First-principles data

| Crystal | Symmetry | System | Method | Remark | Substitution energy [eV] |
|---|---|---|---|---|---|
| BLiMnO3 | #174 | lead substituting for lithium, on 1 of 6 sublattice sites | r2SCAN+rVV10 | not the ground state | 5.37 |
| Al8CoHf2 | #123 | zirconium substituting for hafnium, on 1 of 8 sublattice sites | DFT-LDA | doubtful: it includes the strain energy of another functional's geometry | -0.39 |
| MgHg3Se4 | I-42m | In substituting for Hg (site 1 of 2), 1 in 12 | vdW-DF3-opt1 | - | -0.49 |
| AgAl6Sr | #123 | zinc substituting for silver, on 1 of 4 sublattice sites | PET-OMAD-S (machine-learned potential) | - | 0.30 |
| GaRu2Sc4Zn | #166 | aluminum substituting for zinc, on 1 of 4 sublattice sites | MACE-MPA-0 (machine-learned potential) | - | -0.19 |
| ordered Rb1.5K0.5AgP | #6 | cadmium substituting for silver, on 1 of 8 sublattice sites | DFT (r2SCAN) | - | 0.86 |
| LaPd9Y2 | #123 | lutetium substituting for yttrium, on 1 of 4 sublattice sites | DFT (r2SCAN) | - | -0.13 |
| Zr3GeO8 | I-42m | Li substituting for Zr (8-fold site), 1 in 6 | optB86b-vdW | doubtful: it includes the strain energy of another functional's geometry | 11.49 |
| In3Te4 | #166 | magnesium substituting for indium (site 2 of 2), on 1 of 12 sublattice sites | r2SCAN+D3(BJ) | - | -0.83 |
| PdRh2 | #139 | nickel substituting for rhodium, on 1 of 18 sublattice sites | DFT-LDA | doubtful: it includes the strain energy of another functional's geometry | 0.28 |
| CdGa2SnO6 | C2/c | Bi substituting for Sn, 1 in 4 | hybrid DFT (HSE06) | doubtful: it includes the strain energy of another functional's geometry | 2.88 |
| AgInSeTe | #160 | iodine substituting for tellurium, on 1 of 7 sublattice sites | DFT (r2SCAN) | - | -0.55 |